Simulation summary

## wurtzite AlN with Ca on 4.17% of the cation sites and Sn on 4.17% of the cation sites, stress-free, one quasi-random Al44Ca2Sn2N48 cell
HSE06 on r²SCAN+rVV10 geometries results
remark: this method missed its lab check
calculated band gap (counting any defect levels): 4.4 eV

## B diffusion along the Σ3 (110) twist grain boundary in bcc W
RPBE results
remark: the same calculation in r2SCAN missed its lab check
E_seg relative to the most stable bulk W site (negative = bound): -1.50 eV